Calculated properties

At the HSE06 + transition-state theory with a kT/h prefactor level, a Si dangling bond backed by two C and one N near the nitrided SiO2/4H-SiC(11-20) interface (0.6 Å into the 4H-SiC from interface 2, total charge 0, reaction: Si-H + H2O → Si-OH + H2) (remark: one path at one site in one model; an end point may not be fully relaxed; not checked against measurements) shows a lg(kf/s⁻¹), ZPE-corrected, at 125 °C of 7.7, a lg(kf/s⁻¹), ZPE-corrected, at 400 °C of 10.0, a log10 kr (s⁻¹, ZPE-corrected, T = 125 °C) of -19.2 and a log10 kr (s⁻¹, ZPE-corrected, T = 400 °C) of -5.8. At the HISS + transition-state theory with a kT/h prefactor level, missing O atom near the interface of amorphous SiO2 with amorphous InGaZnO4, atomistic model 2 (1.8 Å into the amorphous SiO2 from interface 2, total charge +2, reaction: H in the O vacancy + H on a nearby anion → the vacancy + H2) (remark: one path at one site in one model; not checked against measurements) shows a lg(kf/s⁻¹), ZPE-corrected, at 125 °C of -7.7, a lg(kf/s⁻¹), ZPE-corrected, at 400 °C of 1.0, a log10 kr (s⁻¹, ZPE-corrected, T = 125 °C) of -2.0 and a log10 kr (s⁻¹, ZPE-corrected, T = 400 °C) of 4.3. According to r²SCAN + transition-state theory with a kT/h prefactor, ordinary Si–Si bond in the vicinity of the Si(001)/SiO2 interface (0.2 Å into the amorphous SiO2 from interface 2, total charge 0, reaction: Si-Si + NH3 → Si-NH2 + H-Si) (remark: one path at one site in one model; the bonds that change differ from those named; not checked against measurements) has a lg(kf/s⁻¹), ZPE-corrected, at 125 °C of -21.6, a lg(kf/s⁻¹), ZPE-corrected, at 400 °C of -7.3, a log10 kr (s⁻¹, ZPE-corrected, T = 125 °C) of 3.4 and a log10 kr (s⁻¹, ZPE-corrected, T = 400 °C) of 7.5. According to HISS + transition-state theory with a kT/h prefactor, Si DB with Si_2O backbonding near the interface of HfO2/SiO2/Si(001) (0.6 Å into the Si from interface 1, the upper (001) face of Si against SiO2, total charge 0, reaction: Si-H → bare Si + H on a nearby anion) (remark: one path at one site in one model; the same calculation in HSE06 missed its lab check) has a lg(kf/s⁻¹), ZPE-corrected, at 125 °C of -32.5 and a lg(kf/s⁻¹), ZPE-corrected, at 400 °C of -13.7.